Q: What does LDA on r2SCAN+rVV10 geometries give for a freestanding (100)-oriented HfO2 thin film 6 cation layers thick, cut from the ferroelectric orthorhombic Pca2_1 phase (polar axis c, 1×2 cell, bare, doped with 2 Lu for Hf and 1 O vacancy per 51 Å² cell, dopants in the second cation layer) (remark: not checked against measurements)?
A: The solution energy (taking up bixbyite Lu2O3 and giving off monoclinic HfO2) is 0.311 eV per Lu and the change on doping in the vacuum-level step (face near the dopants minus far face) is -0.38 eV.